{"formula": "CsHgBrI2", "sg": "P2_1/m", "xc": "GW (G₀W₀@PBEsol)", "calculated energy band gap [eV]": 3.83}